First-principles data

Compound	Symmetry	System	Method	Remark	Surface energy σ [J m-2]
Au4InSi	P-1	(100) surface, 13.4 Å film	HSE06	doubtful: it includes the strain energy of another functional's geometry	0.57
CrCoPt₂ (100) surface	I4/mmm, no. 139	thickness t = 5.6 Å	LDA	not the ground state; doubtful: it includes the strain energy of another functional's geometry	3.08
Ba₂CaNbO₆ (010) surface	C2/m, no. 12	thickness t = 5.9 Å	PBEsol	-	0.92
Nb4BSi	P4/mcc	(101) surface, 3.8 Å film	HSE06	doubtful: it includes the strain energy of another functional's geometry	2.73
ScPdAuZn (110) surface	F-43m, no. 216	thickness t = 13.5 Å	r2SCAN	-	1.22
V₃W₂Mo₃ (010) surface	Immm, no. 71	thickness t = 10.9 Å	N12	doubtful: it includes the strain energy of another functional's geometry	3.17
ZrTiN (010) surface	C2/m, no. 12	thickness t = 6.3 Å	HSE06	doubtful: it includes the strain energy of another functional's geometry	2.36
AuCu	Pm-3m	(110) surface, 6.5 Å film	r2SCAN	-	1.16
Ge₃O₄ (010) surface	Pbam, no. 55	thickness t = 8.4 Å	r²SCAN+rVV10	-	0.60
HfNbSn	I4/mmm	(001) surface, 15.2 Å film	r2SCAN	-	1.19
Ta5Ru6Pt	Immm	(001) surface, 6.3 Å film	SevenNet-l3i5 (machine-learned potential)	-	2.39
cesium calcium bromide (CsCaBr₃)	Cmcm, no. 63	(100)-oriented surface, thickness t = 8.6 Å	PBEsol	-	0.30
fluorite-type PtSn₂ (110) surface	-	thickness t = 9.1 Å	r2SCAN	-	0.62
Y4RuPt3	P4/mmm	(110) surface, 12.1 Å film	optPBE-vdW	doubtful: it includes the strain energy of another functional's geometry	1.33
PbSn₅Te₆ (010) surface	C2/m, no. 12	thickness t = 13.4 Å	r2SCAN	-	0.23
Ag4Cu	Cmcm	(001) surface, 8.0 Å film	LDA	doubtful: it includes the strain energy of another functional's geometry	1.51
ordered Ta₀.₅Nb₂.₅W (100) surface	I4/mmm, no. 139	thickness t = 6.9 Å	PBEsol	-	2.70
Sc₂PdAg (110) surface	P4/mmm, no. 123	thickness t = 9.4 Å	vdW-DF3-opt2	doubtful: it includes the strain energy of another functional's geometry	1.34
CaPb₄S₅ (100) surface	Immm, no. 71	thickness t = 8.3 Å	PBEsol	-	0.47
Rb₂RuI₆ (111) surface	Fm-3m, no. 225	thickness t = 19.1 Å	PBEsol	-	0.08
Hf2MoRu	P4/mmm	(110) surface, 9.1 Å film	r²SCAN+SOC	doubtful: it includes the strain energy of another functional's geometry	2.48
Pt₂Ag₃ (110) surface	P4₂/m, no. 84	thickness t = 8.9 Å	optB88-vdW	doubtful: it includes the strain energy of another functional's geometry	1.65
Rh2ZnIn5	P42/m	(001) surface, 3.6 Å film	HSE03	doubtful: it includes the strain energy of another functional's geometry	1.25
Fe₂PdNi (100) surface	I4/mmm, no. 139	thickness t = 5.4 Å	MACE-MPA-0 (machine-learned potential)	-	1.92
PtAgCu₂ (110) surface	P4/mmm, no. 123	thickness t = 3.9 Å	PET-OMat-S (machine-learned potential)	-	1.46
HfTa₅Mn₆ (010) surface	Cmmm, no. 65	thickness t = 6.5 Å	PET-OMat-S (machine-learned potential)	-	2.81
ordered Mg₀.₅Cd₀.₅S₀.₅Se₀.₅ (010) surface	Pm, no. 6	thickness t = 14.6 Å	HSE06	-	0.44
Nb₄AlSiC₂ (11-20) surface	P-6m2, no. 187	thickness t = 4.7 Å	PBEsol	-	2.72
Pd₃S (100) surface	Cmcm, no. 63	thickness t = 7.3 Å	r2SCAN	-	1.36
Nb₂Mo₂CN₃ (110) surface	P2/m, no. 10	thickness t = 12.7 Å	PBEsol	-	2.61
TiMoC2	R-3m	(10-10) surface, 3.5 Å film	PBEsol	-	2.99
Ti₂MoGa₂ (100) surface	P4/mbm, no. 127	thickness t = 13.5 Å	PBEsol	-	2.43